Computed values

CoPO in P2_13, no. 198; DFT-HSE06; calculated bandgap energy 2.92 eV
C4H12Br4CuN2 in C2/c; HISS; calculated bandgap energy 2.78 eV
CsSbN2 in Fd-3m, no. 227; DFT-HSE06; calculated bandgap energy 1.38 eV
Pt3Ni4Cu in I4/mmm, no. 139; HISS; calculated bandgap energy 0.00 eV
CdHg2Zn2S5 in R3m, no. 160, external pressure of 8 GPa; DFT-HSE06; calculated bandgap energy 1.40 eV
Mg2Pd6B in Fm-3m, no. 225, uniaxially strained by +3% along [110], zero transverse strain; MS-PBEl; calculated bandgap energy 0.00 eV
ZrTiTe4 in P2/m, no. 10, +2% strain applied along the [001] axis; DFT (LDA); calculated bandgap energy 0.00 eV
C8H10 in Pbca, -4.5% biaxial strain in the (100) plane, other dimensions held; HSE06+D3; calculated bandgap energy 6.87 eV
Ta5Al2C3 in R-3m, no. 166; SG4; calculated bandgap energy 0.00 eV
Ga2AlB2P5 in R3m, no. 160, +1% strain applied along the [0001] axis; TM; calculated bandgap energy 0.72 eV
O in P42/mnm, at 6 GPa; sX-LDA; calculated bandgap energy 4.37 eV
CuIr7 in Fm-3m; HISS+SOC; calculated bandgap energy 0.00 eV
Sc3Pt2Ga in Immm, no. 71, +0.5% (010) biaxial strain; SCAN+rVV10; calculated bandgap energy 0.00 eV
C2H5F6N2As in P2_1/c, no. 14; PBE0; calculated bandgap energy 8.38 eV
Ta2RhAuCo2Cd2 in P-4m2, no. 115, +3% (110) biaxial strain; DFT-PBEsol; calculated bandgap energy 0.00 eV
TiAu2Ag6 in P-1, on the lattice of MnAu2Ag6; DFT-r2SCAN; calculated bandgap energy 0.00 eV